First-principles data

r2SCAN gives BaFe$_{2}$S$_{3}$ (barium iron sulfide) [Cmcm] a shear modulus G of 20 GPa and a Young's modulus of 52 GPa.

r2SCAN predicts that YCu3Al4O12 [P-1] has a shear modulus G of 128 GPa and a Young's modulus of 324 GPa.

r2SCAN predicts that Th2ReOs3 [Cmcm] has a shear modulus G of 50 GPa.

r2SCAN+rVV10 gives NdTmS3 [P21/m] a shear modulus G of 43 GPa and a Young's modulus of 112 GPa.

r2SCAN gives RbBaCuO2 [Cmcm] (no spin) a shear modulus G of 22 GPa and a Young's modulus of 58 GPa.

r2SCAN gives K$_{2}$TaWO$_{6}$ (potassium tantalum tungsten oxide) [I4/mmm] a shear modulus G of 135 GPa and a Young's modulus of 334 GPa.

r2SCAN gives ZrCuSiP [P4/nmm] a shear modulus G of 96 GPa.

r2SCAN gives YZrTaO$_{6}$ (yttrium zirconium tantalum oxide) [Pc] (no spin) a shear modulus G of 77 GPa and a Young's modulus of 202 GPa.

r2SCAN predicts that the Lu-Ag-In compound LuAg$_{2}$In [Fm-3m] has a shear modulus G of 26 GPa and a Young's modulus of 72 GPa.

r2SCAN predicts that cubic YHO [F-43m] has a shear modulus G of 80 GPa and a Young's modulus of 200 GPa.

r2SCAN gives ordered Ba$_{0.45}$Sr$_{0.55}$O [R-3m] a shear modulus G of 47 GPa and a Young's modulus of 119 GPa.

r2SCAN predicts that ordered LaSb$_{0.5}$As$_{0.5}$ [I4$_{1}$/amd] has a shear modulus G of 38 GPa and a Young's modulus of 94 GPa.

r2SCAN predicts that KPd$_{2}$As$_{2}$ (potassium palladium arsenide) [I4/mmm] has a shear modulus G of 18 GPa and a Young's modulus of 45 GPa.

r2SCAN gives CaNi$_{2}$Si$_{2}$ (calcium nickel silicide) [I4/mmm] a shear modulus G of 63 GPa and a Young's modulus of 159 GPa.

r2SCAN predicts that MnRh$_{3}$Si$_{2}$ (manganese rhodium silicide) [P2$_{1}$/m] has a shear modulus G of 67 GPa and a Young's modulus of 179 GPa.

r2SCAN gives LiBiF$_{6}$ (lithium bismuth fluoride) [P4$_{2}$/m] a shear modulus G of 4.1 GPa and a Young's modulus of 11 GPa.

r2SCAN predicts that ordered Ta$_{0.75}$Nb$_{0.25}$O$_{2}$ [C2] has a shear modulus G of 115 GPa and a Young's modulus of 296 GPa.

r2SCAN predicts that NaAgMoO$_{4}$ (sodium silver molybdenum oxide) [Cmcm] has a shear modulus G of 22 GPa and a Young's modulus of 57 GPa.

r2SCAN gives NiCuSi (nickel copper silicide) [P6$_{3}$/mmc] a shear modulus G of 56.4 GPa and a Young's modulus of 154 GPa.

r2SCAN gives EuClF [P4/nmm] a shear modulus G of 28 GPa and a Young's modulus of 72 GPa.

PBE predicts that EuVN$_{2}$ (europium vanadium nitride) [R-3m] has a shear modulus G of 118 GPa and a Young's modulus of 293 GPa.

r2SCAN predicts that pyrite-type NiS2 [Pa-3] has a shear modulus G of 70 GPa and a Young's modulus of 168 GPa.

r2SCAN predicts that the Ni-Be compound Ni$_{5}$Be$_{3}$ [P4/mmm] has a shear modulus G of 110 GPa and a Young's modulus of 279 GPa.

r2SCAN predicts that Ta4CoBe [P4/mcc] has a shear modulus G of 97 GPa and a Young's modulus of 252 GPa.

PBE gives L12 YPt3 [Pm-3m] a shear modulus G of 71.2 GPa and a Young's modulus of 188 GPa.

r2SCAN gives TiP-type ZrAs [P6$_{3}$/mmc] a shear modulus G of 71 GPa and a Young's modulus of 180 GPa.

r2SCAN gives the Y-Ir-Pb compound YIrPb [P-62m] a shear modulus G of 44.8 GPa and a Young's modulus of 119 GPa.

r2SCAN predicts that TiV$_{2}$H$_{6}$ (titanium vanadium hydride) [Immm] has a shear modulus G of 58 GPa and a Young's modulus of 151 GPa.

r2SCAN gives Rb$_{2}$SiF$_{6}$ [P-3m1] (no spin) a shear modulus G of 15 GPa and a Young's modulus of 39 GPa.

r2SCAN gives hexagonal La$_{2}$O$_{2}$S (no spin) a shear modulus G of 52.7 GPa and a Young's modulus of 135 GPa.

r2SCAN+rVV10 predicts that Ba$_{2}$Cu$_{3}$O$_{4}$Cl$_{2}$ [I4/mmm] has a shear modulus G of 27 GPa and a Young's modulus of 69 GPa.

PBE gives the Tb-Mg-Pd compound TbMgPd [P-62m] a shear modulus G of 19 GPa and a Young's modulus of 53 GPa.